First-principles data

## CdHg3Se4 (space group I-42m), Bi substituting for Se, 1 in 16
mBEEF results
remark: doubtful: the moment doesn't fit the electron count, so bands are partly filled on this k-mesh
net spin magnetization integrated over the cell: 0.752 Bohr magnetons
largest on-site spin moment: 0.173 Bohr magnetons

## WCo₂Ni (space group I4̄m2, #119), (100)-oriented surface, slab thickness = 7.1 Å
DFT-r2SCAN results
DOS near E_F (about ±0.2 eV): 0.719 states/eV per atom
spin polarization near E_F: -26.97 %
largest on-site spin moment: 1.897 Bohr magnetons

## SrNi₂P₂ (space group I4/mmm, #139), (100)-oriented surface, slab thickness = 11.7 Å
HISS results
work function Φ: 3.7 eV

## Zr3Fe (space group Cmcm), (100) surface, 4.9 Å film
DFT-r2SCAN results
nearest-neighbor distance averaged over all atoms: 2.565 angstrom
film thickness (nucleus to nucleus): 3.409 angstrom
shortest interatomic distance: 2.486 angstrom